## Ag2ZnSnTe4 (I-4)
r2SCAN+rVV10 results
r2SCAN phonon thermal conductivity in the a direction at 300 K from Boltzmann transport theory: 1.48 W/(m·K)
κ_ph(300 K) parallel to b from the Peierls–Boltzmann equation at the r²SCAN level: 1.48 W/(m·K)
κ_ph ∥ c (300 K, BTE, r2SCAN): 1.41 W/(m·K)
thermal-conductivity-weighted median phonon mean free path at 300 K from r2SCAN BTE calculations: 63.4 nm
Tr(κ_L)/3 of the isotopically pure material at 300 K (BTE, r2SCAN functional): 1.46 W/(m·K)
four-phonon contribution to the total scattering rate of heat-carrying phonons at 300 K (BTE, r2SCAN): 30.0 %

## HgGaAlSe4 (I-4)
r2SCANh results
magnetic moment per atom: 0.00 Bohr magnetons per atom